First-principles data

Crystal, Symmetry, System, Theory, Remark, Result
α-calcium fluoride, -, interstitial Co atom (Co_i), HSE06, a lower state may be missing; less sure for a partly filled d or f shell; a charge may not be stable; the host's gap may be too narrow; this method missed its lab check, transition level above valence band (+1/0) 8.12 eV; transition level below conduction band (+1/0) 1.32 eV; transition level above valence band (0/-1) 8.32 eV; transition level below conduction band (0/-1) 1.12 eV
polar orthorhombic (Pca21) Hf0.5Zr0.5O2 with Zn on 3.12% of the cation sites and compensating vacancies on 1.56% of the O sites, -, "(001) film at 0% biaxial strain, one quasi-random Zr16Hf15ZnO63 cell, uniform polarization reversal with oxygen crossing the cation planes, through Pbcm", LDA, not checked against measurements, "switching barrier 143.2 meV per formula unit; energy of the reversed state relative to the start, with the dopants left in place 0.5 meV per formula unit; spontaneous polarization (half the charge switched along c) 66.3 μC/cm²"
the gas-phase ligand exchange SiH3N(CH3)2 + SiCl(CH3)3 → SiH2ClN(CH3)2 + SiH(CH3)3, -, -, transition-state theory with Eckart tunneling on PW6B95-D3(BJ)//ωB97X-D3(BJ), not checked against measurements, "log10 of the rate constant in cm³ molecule⁻¹ s⁻¹ (100 °C, high-pressure limit) -36.5; log10 of the rate constant in cm³ molecule⁻¹ s⁻¹ (200 °C, high-pressure limit) -32.1; log10 of the rate constant in cm³ molecule⁻¹ s⁻¹ (300 °C, high-pressure limit) -29.1; log10 of the rate constant in cm³ molecule⁻¹ s⁻¹ (400 °C, high-pressure limit) -27.1"
HfZrO4, Pc, "La on Zr's site next to Y on Hf's site, polar orthorhombic phase, Hf and Zr in alternate (001) planes, charge -1, spin 1/2, about C1 symmetry, nucleus: Hf with 7 O at 2.01 to 2.34 Å, 2.06 Å from the atom with the most spin", HSE06, this charge is never the stable one; the isotropic part lacks core polarization, principal ¹⁷⁷Hf hyperfine value (smallest in size) -23.5 MHz; principal ¹⁷⁷Hf hyperfine value (middle in size) -24.4 MHz; principal ¹⁷⁷Hf hyperfine value (largest in size) -27.1 MHz
4H-SiC, P63mc, "Cl on C's site, 4H polytype, charge +1, Cs symmetry, atom: the defect's Cl, with 4 Si as neighbours", HSE06 at r²SCAN's lattice, the ground state's spin is unsure, "single-atom (Einstein) wavenumber (stiffest axis, with all other atoms held, 96-site cell, one k-point) 294 cm-1"
alpha-alumina, "R-3c, rhombohedral", "Si replacing Al next to Si replacing Al (Si_Al–Si_Al), charge +1, spin 1/2, about C1 symmetry, nucleus: O with 1 Si at 1.73 Å and 3 Al at 1.89 to 2.10 Å, 1.73 Å from the atom with the most spin", r²SCAN on HSE06 geometries, this charge is never the stable one, net spin on the atom (in its Voronoi cell) 0.061 electrons
amorphous oxide of In and Ga in the atomic ratio 1:2, -, "O atom (bonded to 1 In and 2 Ga at 1.83 to 2.23 Å), defect-free quenched configuration #8", LAK on r²SCAN geometries, such values missed their lab check; a learned potential made the glass, quadrupole coupling C_Q of ¹⁷O -3.46 MHz
tetragonal NbAl3 (niobium trialuminide), "I4/mmm, tetragonal", "Pd diffusion by exchange with a vacancy, substitutional on the Al site, paired with V_Al", r2SCAN, this method missed its lab check, activation energy of diffusion at a fixed vacancy concentration 2.18 eV